Q: What does HSE06 on r2SCAN+rVV10 geometries give for a CuInP2S6-type monolayer of CuLaP2S6 (in a form with no polar shift, on the polar form's lattice) (remark: not checked against measurements)?
A: The energy relative to the polar form is 270.34 meV per 10-atom cell.

Q: What does r2SCAN give for a CuInP2S6-type CuBiP2Se6 monolayer (nonpolar reference, at the polar phase's lattice) (remark: not checked against measurements)?
A: The energy relative to the polar form is 153.48 meV per 10-atom cell.